{"formula": "MoTa2SnSe8", "sg": "#10", "xc": "PBEsol", "density of states within about 0.4 eV of the Fermi energy [states/eV per atom]": 0.305}